Simulation summary

When ordered In0.25Al0.75Se [P63mc, hexagonal] (P = 3 GPa) is calculated with rVV10, the lowest zone-center optical phonon frequency (negative if imaginary) is 17.81 cm⁻¹.

In the lab, unstrained BN (cubic, F-43m) shows an electron mobility of 200 cm²/(V s) (300 K) and a hole mobility of 500 cm²/(V s) (300 K). We ran PBEsol on HSE06 bands + spin-orbit coupling on boron nitride [F-43m, cubic] (+0.8% (110) biaxial strain) and found that its directionally averaged electron mobility at 300 K is 1101 cm² V⁻¹ s⁻¹, its μn (∥ strain plane, avg., 300 K) is 1145 cm² V⁻¹ s⁻¹, its cross-plane electron mobility (normal to the strained plane, 300 K) is 1014 cm² V⁻¹ s⁻¹, its directionally averaged hole mobility at 300 K is 372.8 cm² V⁻¹ s⁻¹, its mean mobility of holes parallel to the strained plane at 300 K is 299.7 cm² V⁻¹ s⁻¹ and its p-type carrier mobility at 300 K, perpendicular to the plane of applied strain is 518.9 cm² V⁻¹ s⁻¹.

We ran WC on RbMgCl3 [Pm-3m] (-1% biaxial strain in the (110) plane) and found that its calculated VBM–CBM gap is 4.12 eV.

We ran WC on PdNb3 [Pm-3n, cubic] and found that its density of states within about 0.2 eV of the Fermi energy is 1.267 states/eV per atom.

When CuSc2Mg2 [I4/mmm, tetragonal] (under uniaxial strain of -1.5% in the [100] direction) is calculated with PBEsol, the lowest zone-center optical phonon frequency (negative if imaginary) is 124.8 cm⁻¹.

When Al3GaC2O2 [Fmm2] is calculated with SCAN+rVV10, the mean atomic volume is 11.3 A^3/atom.

We ran r2SCAN on Y6AsPS4 [C2/m, monoclinic] and found that its mean atomic volume is 22.0 A^3/atom.

When Ti3S [R-3c, rhombohedral] is calculated with PET-OMat-S (machine-learned potential), the mean atomic volume is 17.1 A^3/atom.